zincblende BeTe by DFT (r2SCAN) -> crystallographic density D_x 5.01 g/cm³, decomposition energy (negative if stable) -465 meV per atom, cohesive energy 3.50 eV per atom [expt.: density = 5.09 g/cm³, cohesive energy = 661 kJ/mol (heats of formation)]